compound  system  theory  remark  log10 of the reactive uptake coefficient at 300 °C, excluding site blocking by the layer
the reaction CH3CH(CH3)OH* → CH3CH(CH2)OH* + H* on Ru(0001) precovered with 4.9 C2H5 per nm²  1.02 nm² cell  harmonic transition-state theory on RPBE//rev-vdW-DF2  the layer has a lower arrangement that the search missed; the search may have missed a lower arrangement of the layer; any barrier to entering the layer is left out; may be too fast, as any rise to the separated fragments isn't counted  -21.7
reaction (CH3)2NNH2* → N(CH3)2* + NH2* on Ir(111) precovered with 1.9 hfac per nm²  1.61 nm² cell, hfac: hexafluoroacetylacetonate  harmonic transition-state theory on r²SCAN+rVV10//rev-vdW-DF2  the same calculation in rev-vdW-DF2 missed its lab check on clean surfaces' barriers; any barrier to entering the layer is left out; may be too fast, as any rise to the separated fragments isn't counted  0.0